Simulation summary

| compound | symmetry | system | theory | V/N [A^3/atom] |
|---|---|---|---|---|
| Sc3RhCo2 | I4/mmm | at 1.5 GPa | MACE-MPA-0 (machine-learned potential) | 15.7 |